Computed values

Ge7 Si6 Sn1 [R3, #146] (biaxial ε∥ = +1.6%, (0001) plane) was studied in vdW-DF2, where its calculated E_gap equals 0.4 eV.

Within DFT (PBEsol), C5 Hf1 Nb1 Ta3 [I4mm, #107] (+1.5% (100) biaxial strain, out-of-plane dimension fixed) is found to have a calculated E_gap of 0.0 eV.

PbSnBi2 [P3m1] (+1.5% biaxial strain in the (0001) plane) was studied in DFT (LDA), where its calculated E_gap equals 0.0 eV.

Within GW (G0W0@LDA), TiO2 [P42/nmc] (on the lattice of HfO2) is found to have a calculated E_gap of 2.9 eV. When unstrained TiO2 (anatase, I41/amd) is measured, the band gap is 3.2 eV (bulk).